First-principles data

formula	space group	case	theory	result
zinc selenide (ZnSe)	-	substitutional platinum on the zinc site	r²SCAN	Bader charge of the Pt atom (defect charge 0) 0.08 e; Bader charge of the Pt atom (defect charge -1) -0.10 e; Bader charge of the Pt atom (defect charge -2) -0.38 e
ordered Mg0.5Zn0.5O	Pmc2_1	substitutional platinum on the zinc site, chemically ordered alloy	r²SCAN	Bader charge of the Pt atom (defect charge +2) 1.39 e; Bader charge of the Pt atom (defect charge +1) 1.08 e; Bader charge of the Pt atom (defect charge 0) 0.67 e; Bader charge of the Pt atom (defect charge -1) 0.22 e; Bader charge of the Pt atom (defect charge -2) -0.43 e